First-principles data

Crystal; Functional; Nb-Cl distance (reacting bond in the first reactant) [Å]; Nb-Cl Mayer bond order (reacting bond in the first reactant); Hirshfeld charge on the Nb in the first reactant [e]; H-H distance (reacting bond in the second reactant) [Å]; H-H Mayer bond order (reacting bond in the second reactant)
the gas-phase protolysis NbH3Cl2 + H2 → NbH4Cl + HCl; ωB97X-D3(BJ); 2.26; 1.11; 0.62; 0.76; 1.00